Er3NiSi3 in C2/m | r2SCAN meta-GGA | formation energy per atom -0.89 eV per atom